DFT results

According to rev-vdW-DF2, an ordered monolayer of the phosphonic acid C6H6F9O3P (R-PO(OH)2 → RPO3H* + H*, R = 1H,1H,2H,2H-perfluorohexyl, H* on a surface anion) on clean wurtzite ZnO(10-10) (2.98 molecules per nm², 1 per cell) (remark: not checked against measurements) has an energy change per molecule on reaction of the gas with the uncoated surface (negative if energy is released) of -3.75 eV and a ΔE_rxn per unit area (vs uncoated surface + gas, negative if exothermic) of -11.2 eV/nm².